DFT (LDA) predicts that a Se-for-N substitution (next to 1 As) in Mg₂AsN₃ [Cmc2₁] (1 of 24 replaced) has a net spin moment of the cell of 0.976 μB and a largest spin moment on one atom of 0.215 μB. DFT-r2SCAN predicts that a Sb-for-Te substitution in Hg₂Zn₂Se₃Te [R3m] (1 of 4 replaced) (remark: doubtful: the moment doesn't fit the electron count, so bands are partly filled on this k-mesh) has a net spin moment of the cell of 0.630 μB and a largest spin moment on one atom of 0.142 μB. DFT-r2SCAN gives a neutral Na vacancy (9-fold site) in Na3As-type sodium phosphide (supercell of 24 atoms) a net spin moment of the cell of 1 μB and a largest spin moment on one atom of 0.136 μB. DFT-r2SCAN gives a neutral Li-on-Ge antisite in Li2CdGeS4 [Pmn21] (32-atom cell) a net spin moment of the cell of 1 μB and a largest spin moment on one atom of 0.246 μB.